DFT results

vapor-phase oxidative insertion of the acetylacetonate complex Ir(acac) into CH₃CH₂I yielding Ir(C₂H₅)(acac)I, acac: acetylacetonate; collision theory for hard spheres 5 Å across (remark: not checked against measurements; no saddle was found, and the real rate may be far lower; may be far slower at low pressure; a second search found a slower path, over a saddle; backside and radical paths weren't searched); log10 of an upper bound on the rate constant in cm³ molecule⁻¹ s⁻¹ (100 °C, high-pressure limit) -9.7; log10 of an upper bound on the rate constant in cm³ molecule⁻¹ s⁻¹ (200 °C, high-pressure limit) -9.6; log10 of an upper bound on the rate constant in cm³ molecule⁻¹ s⁻¹ (300 °C, high-pressure limit) -9.6; log10 of an upper bound on the rate constant in cm³ molecule⁻¹ s⁻¹ (400 °C, high-pressure limit) -9.5
beta-Si₃N₄ (#176), nitrogen vacancy, charge -3, on the N site with 3 Si at 1.73 to 1.74 Å, atom: N with 3 Si at 1.67 to 1.87 Å, 3.0 Å from the defect; r2SCAN ΔSCF (remark: such values missed their lab check); core-level N 1s binding-energy shift (relative to the same site in the perfect crystal) -2.53 eV; core-level N 1s binding-energy shift (relative to the mean over N's sites in the perfect crystal) -2.42 eV; initial-state part of the N 1s shift (relative to the same site in the perfect crystal) -2.30 eV; final-state (screening) part of the N 1s shift (relative to the same site in the perfect crystal) -0.23 eV
near-interface hydrogen interstitial in a-HfO₂/ML-MoS₂, 0.3 Å into the monolayer MoS2 from interface 1, bonded to 1 O at charge +1, bonded to 1 Hf at charge -1; HSE06+D3(BJ) (remark: one site in one model; its depth differs with its charge); net spin moment (charge state -1) 0.00 μB; length of the H atom's shortest bond, to Hf (charge state -1) 1.916 Å; intrinsic atomic orbital (IAO) charge of the H atom (charge state -1) -0.37 e
gaseous AlCl(NHtBu), name: (tert-butylamido)chloroaluminium; ωB97M-V//ωB97X-D3(BJ); Al 3s share of the orbital emptied by vertical ionization 44 %; Al 3p share of the orbital emptied by vertical ionization 25 %; Cl 3p share of the orbital emptied by vertical ionization 12 %; N 2p share of the orbital emptied by vertical ionization 5 %; share of the orbital emptied by vertical ionization that lies outside the free atoms' occupied shells 7 %; root-mean-square radius of the orbital emptied by vertical ionization 1.8 Å
amorphous SiO₂ with 4.1×10¹⁴ OH/cm², reaction O-H* + O-W(NtBu)2(NMe2)* → (O)2W(NtBu)2* + HNMe2 (later ligand exchange; following O-H* + W(NtBu)2(NMe2)2 → O-W(NtBu)2(NMe2)* + HNMe2; the grafted W is bonded to one O of the surface), in-plane supercell area 1.45 nm²; HSE06-D3(BJ)//r2SCAN+rVV10 (remark: r2SCAN+rVV10 missed its lab check on barriers; may be largely strain; one patch of a glass that a learned potential made); activation barrier 0.70 eV; reverse barrier (from the adsorbed products) 0.66 eV; overall barrier (largest rise from any state to a later one, desorption included) 0.75 eV
the transition state for diffusion of H into the Ru/Si-terminated CsCl-type RuSi(110) surface, 1.4 H atoms/nm², between its most stable site up to 2.15 Å deep and that 2.15 to 4.3 Å deep; rev-vdW-DF2; vibrational frequency of H in the fixed host (lower of two modes across the path) 1151 cm⁻¹; vibrational frequency of H in the fixed host (higher of two modes across the path) 1456 cm⁻¹
AlN(10-10) (clean surface), surface N atom (bonded to 3 Al, and to Si of the adsorbate; 0.2 Å above the adsorbate-free surface's top heavy atom) beside the adsorbed product of the step SiMe3(NMe2) → SiMe3* + NMe2*, adsorbate coverage of 1.08 per nm²; r2SCAN+rVV10 (remark: the product may have lower forms); shortest bond length N-Al 1.93 Å; longest bond length N-Al 1.97 Å; bond length N-Si (to the adsorbate) 1.77 Å
surface reaction CH₃C(CH₂)C(CH₂)(CH₃)O(ads) + O(ads) → CH₃C(CH)C(CH₂)(CH₃)O(ads) + OH(ads) on Ru(0001); rev-vdW-DF2 (remark: this method missed its lab check); activation barrier from the separately adsorbed reactants 1.55 eV
amorphous TiO₂ with 4.1 OH per 100 Å² of surface, reaction O-H* + HfCl4 → O-HfCl3* + HCl at a full inhibitor layer of butanethiol (bound by BuSH + OH* → C4H9S* + H2O; 2.7 per nm²), in-plane cell area 1.46 nm², pressure of the gas 10 Pa; transition-state theory on optB88-vdW//r2SCAN+rVV10 (remark: not checked against measurements; one patch of a glass that a learned potential made; with estimated vibrations); Arrhenius activation energy of desorption of the gaseous product (250 °C) 0.56 eV; log10 of the rate constant of desorption of the gaseous product in s⁻¹ (250 °C) 10.4
ZnEt2 on the adsorbate-free W(110) surface, adsorbed without dissociation, 0.88/nm²; rev-vdW-DF2 (remark: at best metastable, as a reacted form is lower in r2SCAN+rVV10); shortest bond from adsorbate Zn to surface W 2.60 Å
amorphous InGaZnO4, In atom (bonded to 6 O; 2.76 Å from the defect) at an O vacancy (charge 0; the missing O was bonded to 3 In and 1 Ga; nearest metals In at 1.5 Å, In at 2.1 Å, Ga at 2.5 Å, In at 2.8 Å and Ga at 3.5 Å); HSE06 on r2SCAN geometries (remark: such values missed their lab check, which had only other elements; a learned potential made the glass); quadrupole coupling C_Q of ¹¹⁵In 247 MHz
the gas-phase reaction In(vinyl)Cl2 → InHCl2 + C2H2; ωB97M-V//PBE0-D3(BJ) (remark: not checked against measurements); reaction enthalpy at 298 K 161.7 kJ/mol; Gibbs energy of reaction at 298 K and 1 bar 121 kJ/mol; Gibbs energy of reaction at 500 K and 1 bar 91 kJ/mol; Gibbs energy of reaction at 700 K and 1 bar 60 kJ/mol
gas-phase reaction [V(SH)4]2 → 2 V(SH)4; a collision-limit estimate on ωB97M-V//PBE0-D3(BJ) (remark: not checked against measurements; a ground state's spin is unsure); log10 of an upper bound on the high-pressure rate constant in s⁻¹ (200 °C) 11.9
benzaldehyde adsorbed on hydroxylated α-Al2O3(0001), with 15.3 bridging OH per nm², adsorbed without dissociation, 0.73/nm²; RPBE-D3//r2SCAN+rVV10 (remark: not checked against measurements); adsorption energy (negative if bound) -0.82 eV
3C-SiC, interstitial magnesium, defects of charge +2 at 1 × 10²⁰ cm⁻³, no scattering by free electrons or holes; PBEsol (partly with r2SCAN force constants) + T-matrix and Boltzmann transport (remark: the same calculation in r2SCAN missed its lab check on dopants that give free carriers; the defect's scattering is probably a little low; may not be converged in the phonon mesh); lattice thermal conductivity at 200 K 411 W/(m K); lattice thermal conductivity at 400 K 191 W/(m K); lattice thermal conductivity at 600 K 129 W/(m K)
parallel bilayer of H-MoTe2 with its upper layer shifted 1/6 of the cell's long diagonal from AbA AbA stacking, at -4% biaxial strain, sites lettered from the bottom, anions in capitals, AbA BcB is at 1/3; r2SCAN+rVV10 (remark: not checked against measurements); energy relative to AbA BcB stacking 43.35 meV per unit cell; interlayer spacing between the facing atomic planes 4.007 Å; electrostatic potential step (vacuum above minus below) -5.3 mV
aqueous [FeF₂(OH)(H₂O)₃] complex, octahedrally coordinated, sextet spin state; B3LYP-D4/C-PCM with 12 explicit outer waters; mean bond length from Fe to F 1.927 Å; mean bond length from Fe to hydroxide 1.937 Å; mean bond length from Fe to water 2.130 Å; number of hydrogen bonds donated to the outer waters 7; number of hydrogen bonds accepted from the outer waters 5
a-In–Ga–Zn–O with cation ratio In:Ga:Zn = 3:1:2, O atom (bonded to 1 In, 1 Ga and 1 Zn; 3.66 Å from the defect) at interstitial H (charge -1; as H on metal; nearest metals Zn at 1.6 Å, In at 2.1 Å, Zn at 2.6 Å, Zn at 2.7 Å and Zn at 3.1 Å); HSE06 on r2SCAN geometries (remark: such values missed their lab check; a learned potential made the glass; usually not the lowest form at this charge); quadrupole coupling C_Q of ¹⁷O 5.50 MHz
surface-hydroxylated m-HfO₂(-111) (2.3 OH_t and 2.3 OH_br per nm²), C atom (in C6H15HfN2; bonded to 2 H, N and C) of the adsorbed product of the step O-Hf(NEtMe)3* → O-Hf(NEtMe)(NMeCHMe)* + HNEtMe (earlier: Hf(NEtMe)4 binds at O-H and loses NEtMe as HNEtMe), adsorbate coverage of 0.76 per nm²; HSE06 ΔSCF on r2SCAN+rVV10 geometries (remark: not checked against measurements; the product may have lower forms); core-level C 1s binding-energy shift (relative to C bonded to 2 H, N and C in gaseous Hf(NEtMe)4) -0.06 eV
TiSi (Pnma), Pt on Ti's site; PBEsol + defect scattering theory (remark: not checked against measurements; only the initial slope, as a whole at.% may add far less); residual resistivity in the dilute limit (averaged over directions) 183 μΩ cm per at.%
gaseous HfF3(NH2)⁺, doublet, cation of: amidotrifluorohafnium; ωB97X-D3(BJ); Hf-F distance (center to ligand) 1.870 Å; Hf-N distance 2.286 Å; smallest F-Hf-F angle 114 degrees; largest F-Hf-F angle 115 degrees; smallest F-Hf-N angle 103 degrees; largest F-Hf-N angle 104 degrees
NiAl (#221), under uniaxial compression along [111], all other stress components relaxed; RPBE (remark: past the first instability in r2SCAN); true compressive stress (at 24% compressive strain) 207.2 GPa; true compressive stress (at 26% compressive strain) 245.3 GPa; true compressive stress (at 28% compressive strain) 289.3 GPa; true compressive stress (at 30% compressive strain) 341.5 GPa
gas-phase dissociation S2 → S + S, parent molecule: disulfur; PBE0-D3(BJ)//ωB97X-D3(BJ) (remark: not checked against measurements); bond dissociation energy at 0 K 4.60 eV
Rh (Fm-3m), under a constant hydrostatic tension of 2 GPa, in shear on (111) along [11-2], other stresses relaxed, stress and strain counted from the hydrostatic state; PBEsol (remark: not checked against measurements); ideal shear strength (first peak of the true stress) 13.5 GPa; engineering shear strain at the peak stress 15.6 %